Calculated properties

* one adsorbed S atom on an Mo(100) substrate: transition-state theory on PBEsol (remark: the same calculation in r2SCAN+rVV10 missed its lab check on barriers) hopping rate per path in the easiest direction at 25 °C 2.3e-06 s⁻¹, hopping rate per path in the easiest direction at 100 °C 0.012 s⁻¹, hopping rate per path in the easiest direction at 250 °C 190 s⁻¹, hopping rate per path in the easiest direction at 400 °C 42000 s⁻¹
* a single Ti adatom on bare α-Al2O3(0001): transition-state theory on PBEsol with r2SCAN+rVV10's prefactor (remark: the same calculation in r2SCAN+rVV10 missed its lab check on barriers) hopping rate per path in the easiest direction at 25 °C 1.2e-05 s⁻¹, hopping rate per path in the easiest direction at 100 °C 0.043 s⁻¹, hopping rate per path in the easiest direction at 250 °C 510 s⁻¹, hopping rate per path in the easiest direction at 400 °C 92000 s⁻¹